Computed values

Calculations on the point defect Sb_Si in TaTiSi₂ (Immm) (sublattice concentration 1/16) with GGA-PBE yield a density of states within about 0.4 eV of the Fermi level of 0.504 states/eV per atom.
Calculations on a (0 1 0)-oriented surface of nickel monophosphide (NiP) (Pbca) (3.4 Å thick) with WC yield a calculated band gap of 0.00 eV.
With r²SCAN, we obtain for In₃PSb₂ (Imm2) (remark: doubtful: it includes the strain energy of another functional's geometry) a formation energy of -0.26 eV/atom.
Calculations on the point defect Tiᵢ[0] in beta-titanium(III) chloride (24 atoms/cell) with PBE+D3(BJ) yield a density of states within about 0.4 eV of the Fermi level of 0.611 states/eV per atom, a net spin moment of the cell of 5.053 μB and a largest spin moment on one atom of 1.367 μB.
With GGA-PBEsol, we obtain for AgPAsI(1 1 0) surface (Pmm2) (5.5 Å thick) a mean distance to the nearest neighbour of 2.409 Å, a distance between the film's outermost nuclei of 3.302 Å and a shortest distance between two atoms of 2.183 Å.
Calculations on a (0001) film of GeO2 (about 10 Å thick, with Se for the outermost O) with GGA-PBE yield an ionization energy of 5.40 eV.
Calculations on the point defect V_Al[0] (site 2 of 2) in Al₂Ga₄N₅P (P3m1) (36 atoms/cell) with r²SCAN yield a density of states within about 0.4 eV of the Fermi level of 0.143 states/eV per atom.
Calculations on Sn3Se5S (R3) with PET-OMAD-S+D3(BJ) (machine-learned potential) yield a lowest optical phonon at the zone centre (negative if imaginary) of 65.38 cm⁻¹.
With LDA, we obtain for TiZr₂HfSe₈ (P2/m) (remark: doubtful: the gap is so narrow that the bands may be crossed or inverted) a calculated band gap of 0.02 eV.
With SevenNet-0 (machine-learned potential), we obtain for the point defect V_Ba[0] in tetragonal perovskite barium titanium oxide (30-atom simulation cell, with respect to the elemental phases) a formation energy of 8.14 eV.
With r²SCAN, we obtain for HfTiVN3 (Imm2) a net magnetic moment of 0.28 μB/atom.
Calculations on Ni substituting for Co in TaCo2 (Fd-3m) (1 in 16) with SevenNet-l3i5 (machine-learned potential) yield a substitution energy of -0.05 eV.